Calculated properties

Within r2SCAN+rVV10, TiN(100)/NaNO3(11-20) is found to have a closest atomic contact across the interface of 1.70 Å and a dipole-induced potential shift at the interface of -0.852 eV. cubic C(110)/Sr2SnS4(100), coincidence cell 2 was studied in r2SCAN+rVV10, where its closest atomic contact across the interface equals 2.05 Å.